bare a-HfO2, tricarbonyl(trimethylenemethane)ruthenium adsorbed on a full inhibitor layer of (dimethylamino)trimethylsilane (bound by SiMe3(NMe2) → SiC3H9* + C2H6N*; 0.8 per nm²), 1.19 nm² surface unit cell by r²SCAN+rVV10 (remark: one patch of a glass that a learned potential made) => shortest distance from the molecule's O to the surface's Hf 2.37 Å, height of the precursor's Ru above the undisturbed layer's top heavy atom -0.4 Å, net Bader charge of the adsorbed molecule -0.02 e